Simulation summary

r2SCAN+rVV10 predicts that the scandium hafnium antimonide Sc3Hf2Sb3 [#193] has a shear modulus of 53 GPa and a Young's modulus of 134 GPa. r2SCAN+rVV10 gives the silver magnesium aluminum sulfide AgMg2AlS4 [#31] a shear modulus of 20 GPa and a Young's modulus of 55 GPa. r2SCAN predicts that the lanthanum aluminum germanide La2Al2Ge3 [#12] has a shear modulus of 38 GPa and a Young's modulus of 97 GPa. r2SCAN predicts that Li6Sr2Mg intermetallic [#164] has a shear modulus of 5 GPa and a Young's modulus of 14 GPa. r2SCAN gives the gadolinium scandium sulfide GdScS3 [#62] a shear modulus of 39 GPa and a Young's modulus of 100 GPa. r2SCAN gives δ-Y2S3 a shear modulus of 34 GPa and a Young's modulus of 87 GPa. r2SCAN predicts that SrAg intermetallic [#62] has a shear modulus of 15 GPa and a Young's modulus of 39 GPa. r2SCAN predicts that Ba2Pt3 intermetallic [#164] has a shear modulus of 13 GPa and a Young's modulus of 34 GPa. r2SCAN+rVV10 gives YZnPO [R-3m] a shear modulus of 63 GPa and a Young's modulus of 159 GPa. r2SCAN+rVV10 gives the lead arsenide Pb3As2 [#166] a shear modulus of 23 GPa and a Young's modulus of 58 GPa. r2SCAN+rVV10 predicts that SrCuScTe3 [Cmcm] has a shear modulus of 22 GPa and a Young's modulus of 58 GPa. r2SCAN predicts that CaAuGa intermetallic [#62] has a shear modulus of 29 GPa and a Young's modulus of 77 GPa. r2SCAN gives orthorhombic Sc2W3O12 a shear modulus of 25 GPa and a Young's modulus of 61 GPa. r2SCAN gives cristobalite-type BAsO4 a shear modulus of 47.1 GPa and a Young's modulus of 111 GPa. r2SCAN predicts that UCoSn intermetallic [#189] has a shear modulus of 57 GPa and a Young's modulus of 146 GPa. r2SCAN+rVV10 predicts that the strontium gallium sulfide SrGa2S4 [#66] has a shear modulus of 26 GPa and a Young's modulus of 65 GPa. r2SCAN predicts that CaSnGeO5 [P-1] has a shear modulus of 56.4 GPa and a Young's modulus of 145 GPa. r2SCAN+rVV10 predicts that inverse perovskite Ba3PbO [#221] has a shear modulus of 29 GPa and a Young's modulus of 69 GPa. r2SCAN gives the silver chromium telluride AgCr2Te4 [#227] a shear modulus of 13 GPa and a Young's modulus of 37 GPa. r2SCAN+rVV10 predicts that scheelite-type HoAsO4 has a shear modulus of 84 GPa and a Young's modulus of 218 GPa. r2SCAN+rVV10 gives PmHg2Te [Cmcm] a shear modulus of 20 GPa and a Young's modulus of 54 GPa. r2SCAN gives Y5ZrN4 [C2/m] a shear modulus of 78 GPa and a Young's modulus of 192 GPa. r2SCAN predicts that Li2BaPt [Pmmn] has a shear modulus of 15 GPa and a Young's modulus of 40 GPa. r2SCAN gives the aluminum silicide Al5Si [#65] a shear modulus of 32 GPa and a Young's modulus of 86 GPa. r2SCAN predicts that the zirconium titanium carbide Zr2TiC3 [#164] has a shear modulus of 172 GPa and a Young's modulus of 416 GPa. r2SCAN gives the yttrium nickel indium boride Y4Ni2InB6 [#166] a shear modulus of 72 GPa and a Young's modulus of 178 GPa. r2SCAN predicts that MnCo2Al4 intermetallic [#166] has a shear modulus of 91 GPa and a Young's modulus of 226 GPa. r2SCAN predicts that Ba5Ga6O14 [P21/c] has a shear modulus of 33 GPa and a Young's modulus of 88 GPa. r2SCAN gives K2Er2B2TeO10 [#14] a shear modulus of 54 GPa and a Young's modulus of 141 GPa. r2SCAN+U gives ordered Ba0.5Ca0.5CuO2 [#123] a shear modulus of 68 GPa and a Young's modulus of 173 GPa. r2SCAN gives Cr3Te2S2 [C2/m] a shear modulus of 31 GPa and a Young's modulus of 79 GPa. r2SCAN+rVV10 predicts that CdI2-type SiS2 [P-3m1] has a shear modulus of 32 GPa and a Young's modulus of 79 GPa.